First-principles data

Calculations on a surface Hf atom (bonded to 6 O, and to O of the adsorbate; 1.4 Å below the adsorbate-free surface's top heavy atom) beside intact adsorbed MoO2Cl2 on bare monoclinic HfO2(-111) (coverage 0.76 per nm²) with HSE06 ΔSCF on r2SCAN+rVV10 geometries (remark: its lab check passed, but had no case like this; its calibration, in a metal, may not carry over; less sure for a transition metal in a compound) yield a BE(Hf 4f7/2) relative to E_vac of the surface prior to adsorption (single-line experimental calibration) of 21.49 eV.